According to LDA, calcium metaborate [P6_3, No. 173] (window: 770 1250) has a strongest infrared line between 770 and 1250 cm⁻¹ of 916 cm⁻¹, a strength of the strongest infrared line between 770 and 1250 cm⁻¹ of 1240 km/mol per formula unit, a strength per volume of all the infrared lines between 770 and 1250 cm⁻¹ of 78.57 km/mol per Å³, a share of the strongest infrared line between 770 and 1250 cm⁻¹ in the strength of all of 19 % and a highest vibration at Γ, without the longitudinal shift of 1278 cm⁻¹.